Compound  Space group  Functional  Result
GaV4S8  F-43m  r2SCAN meta-GGA  average Ga Bader charge 1.30 e; average V Bader charge 1.50 e; average S Bader charge -0.91 e
Cs3SrCd2Br9  P-3m1  r²SCAN+rVV10  average Cs Bader charge 0.87 e; average Sr Bader charge 1.56 e; average Cd Bader charge 1.11 e; average Br Bader charge -0.71 e
BiIrF8  P21/m  r²SCAN+rVV10  average Bi Bader charge 2.30 e; average Ir Bader charge 2.52 e; average F Bader charge -0.60 e
Mn2Ti3V(PO4)6  P1  r²SCAN+U  average Mn Bader charge 1.63 e; average Ti Bader charge 2.38 e; average V Bader charge 2.09 e; average P Bader charge 3.91 e; average O Bader charge -1.50 e